W2Al4Si (C2/m), (11-2) surface by r²SCAN -> work function 4.29 eV
ErCrCoSi2(101) surface (No. 129) by r²SCAN -> work function 3.33 eV